Formula & Symmetry & Method & ΔEf [eV atom⁻¹] \\
\hline
Fr2As3 & Fmmm, no. 69 & r2SCAN & -0.54 \\